First-principles data

Calculations on Ga4Se3S (space group P-6m2) with PBE+D3(BJ) yield a computed band gap E_g of 0.78 eV.